First-principles data

Compound & Symmetry & System & measured & Method & Result \\
\hline
KNa$_{2}$AgBr$_{4}$ & I$\bar{4}$m2, no. 119 & element: Ag & - & r2SCAN+rVV10, harmonic & lowest zone-centre optical mode frequency calculated with r2SCAN (negative if imaginary) 26 cm^-1; largest vibrational wavenumber at the Brillouin-zone centre (r2SCAN, LO shift omitted) 206 cm^-1; lowest r2SCAN phonon frequency at zone-boundary points q = G/2 (negative if imaginary) 19 cm^-1; largest-magnitude imaginary frequency in the r2SCAN phonon spectrum (shown as negative, 0 if none) 0 cm^-1; highest phonon frequency calculated with r2SCAN 225 cm^-1; phonon DOS centroid (r2SCAN) 99 cm^-1 \\
defect chalcopyrite ZnGa$_{2}$Se$_{4}$ & I$\bar{4}$, no. 82 & - & band gap = 2.2 eV (defect chalcopyrite, 298 K, approximate) & DD-r2SCANH with spin-orbit coupling & computed band gap 2.77 eV \\
PdIn$_{2}$Te$_{3}$ & R$\bar{3}$m, no. 166 & - & - & r²SCAN & formation energy per atom -0.31 eV per atom \\
CaCuI & P$\bar{3}$m1, no. 164 & - & - & rev-vdW-DF2 & computed band gap 0.00 eV \\
CaAl2S4 & I-4 & compare: structure & - & RPBE against the same structure & RPBE energy above the lower-energy polymorph in the attempt's report 24 meV atom⁻¹ \\
Pd$_{4}$Be$_{3}$ & P4/mmm, no. 123 & - & - & GGA-PBEsol & ρ(300 K) for 8 nm × 8 nm wire 20.9 μΩ-cm \\
SrSb$_{3}$ & Pm$\bar{3}$m, no. 221 & wavelength: 513, thickness: 10 & - & r2SCAN+rVV10 & minimum plasma energy over polarizations 7.15 eV; optical reflectance for 513 nm light 78 %; plasmonic figure of merit −ε′/ε″ at 513 nm 1.59; CIE L* 91; CIE a* 0.00; CIELAB b* 6 \\
half-Heusler ThPtSn & - & - & - & r²SCAN & density 11.55 g cm⁻³; cohesion energy 6.14 eV per atom \\
BaCu$_{2}$As$_{2}$ & I4/mmm, no. 139 & wavelength: 633, thickness: 10 & - & r²SCAN & CIELAB b* 12; chroma 13; α$_{sol}$ (flat surface) 50 %; visible light transmission (VLT) at 10 nm film thickness 54 %; photon-energy span of the hyperbolic band 0.43 eV; absolute reflectance anisotropy between polarizations at 633 nm 54 points \\
La$_{3}$YSi$_{4}$ & Amm2, no. 38 & - & - & r²SCAN & magnetization M 0.00 μB per atom \\
Li$_{3}$Y$_{2}$Rh$_{9}$O$_{18}$ & C2/m, no. 12 & temperature: 300 & - & Boltzmann equation in PET-MAD, on a structure that the potential relaxed and DFT didn't & average lattice thermal conductivity at 300 K from the Boltzmann transport equation with a machine-learned potential 7.18 W/(m K); highest principal lattice thermal conductivity at 300 K from the Peierls–Boltzmann equation with a machine-learned force field 10.13 W/(m K); lowest principal lattice thermal conductivity (LTC) at 300 K from a phonon BTE calculation with a machine learning potential (MLP) 2.39 W/(m K); max-to-min anisotropy ratio of the phonon thermal conductivity at 300 K from BTE calculations with a machine-learned force field 4.23; mean lattice contribution to the thermal conductivity at 300 K with all elements monoisotopic (Boltzmann equation, machine-learnt potential) 7.21 W/(m K); mean ratio of phonon linewidth to phonon frequency at 300 K from the Boltzmann equation with MLIP force constants 2.5 % \\
C14 HfOs$_{2}$ & - & - & - & r²SCAN & photon-energy span of the hyperbolic band 0.00 eV; chroma 2; CIE L* 82; CIE a* 1; CIELAB b* 2; minimum plasma energy over polarizations 2.60 eV \\
SrAuSn3 & I4mm & - & - & r2SCAN, for the best-conducting or the mean polarisation & energy of the first plasmon for the polarisation of highest conductivity or averaged over polarisations 11.92 eV \\
Na$_{3}$Li$_{4}$Cu$_{18}$ & P4/mmm, no. 123 & - & - & r²SCAN & magnetization M 0.00 μB per atom \\
CaRhBeSi$_{2}$ & P4/nmm, no. 129 & - & - & GGA-PBE & formation energy per atom -0.59 eV per atom \\
Rb2K5BH4 & I-4m2 & - & - & GGA-PBEsol & magnetization M 0.00 μB per atom \\
Rb$_{2}$Pd & Fm$\bar{3}$m, no. 225 & - & - & r2SCAN+rVV10 & formation energy per atom 0.15 eV per atom \\
IrTl2LiCl6 & P-3m1, no. 164 & - & - & r2SCAN+rVV10 & density 5.72 g cm⁻³; energy relative to competing phases -20 meV atom⁻¹; cohesion energy 3.43 eV per atom \\
BeAl3ZrO3(BO3)3 & R32 & - & - & DD-r2SCANH with spin-orbit coupling & computed band gap 5.45 eV \\
KNa5As2 & R-3m & - & - & r²SCAN & magnetization M 0.00 μB per atom \\
LiCaCl3 & C2/m & temperature: 300 & - & Boltzmann equation in PET-MAD, on a structure that the potential relaxed and DFT didn't & average lattice thermal conductivity at 300 K from the Boltzmann transport equation with a machine-learned potential 1.38 W/(m K); highest principal lattice thermal conductivity at 300 K from the Peierls–Boltzmann equation with a machine-learned force field 2.03 W/(m K); lowest principal lattice thermal conductivity (LTC) at 300 K from a phonon BTE calculation with a machine learning potential (MLP) 0.92 W/(m K); max-to-min anisotropy ratio of the phonon thermal conductivity at 300 K from BTE calculations with a machine-learned force field 2.20; mean lattice contribution to the thermal conductivity at 300 K with all elements monoisotopic (Boltzmann equation, machine-learnt potential) 1.40 W/(m K); mean ratio of phonon linewidth to phonon frequency at 300 K from the Boltzmann equation with MLIP force constants 4.7 % \\
BaHBO$_{2}$ & P2$_{1}$/c, no. 14 & - & - & r²SCAN & density 4.28 g cm⁻³; energy relative to competing phases 45 meV atom⁻¹; cohesion energy 5.50 eV per atom \\
ZnCN$_{2}$ & R$\bar{3}$m, no. 166 & - & - & r2SCAN+rVV10 & formation energy per atom -0.14 eV per atom \\
Cs$_{2}$CuCl$_{7}$ & I4/mmm, no. 139 & - & - & r2SCAN+rVV10 & magnetization M 0.00 μB per atom \\
MgZnTh$_{2}$N$_{4}$ & Pmc2$_{1}$, no. 26 & - & - & LDA & density 9.57 g cm⁻³ \\
Ti$_{4}$In$_{2}$ON & P$\bar{3}$m1, no. 164 & - & - & r²SCAN & volume per atom 14.4 Å³ per atom \\
HoCuS$_{2}$ & P3m1, no. 156 & temperature: 300, carriers: holes, doping: 19 & - & strained cells' stresses (PBEsol) & longitudinal elastic stiffness given to AMSET 139 GPa \\
ZnTi$_{3}$Nb$_{2}$O$_{12}$ & Cmmm, no. 65 & - & - & r2SCAN with independent particles and HSE06's gap, at long wavelengths & long-wavelength birefringence in the independent-particle approximation 0.216; static refractive index in the independent-particle approximation 2.39 \\
BaSrH$_{2}$I$_{2}$ & P4mm, no. 99 & - & - & HSE & computed smallest valence-to-conduction band separation at the same k-point 3.85 eV \\
LiAlF$_{4}$ & I$\bar{4}$, no. 82 & - & - & r2SCAN+rVV10 & computed band gap 8.07 eV \\
NiAs-type NiBi & P6$_{3}$/mmc, no. 194 & - & - & r2SCAN+rVV10 & density 11.73 g cm⁻³; energy relative to competing phases 4 meV atom⁻¹; cohesion energy 3.73 eV per atom; N(E$_{F}$) 0.62 per eV per atom \\
Y$_{4}$CI$_{5}$ & C2/m, no. 12 & - & - & r2SCAN+rVV10, from the Fermi surface & mean plasma frequency 1.61 eV \\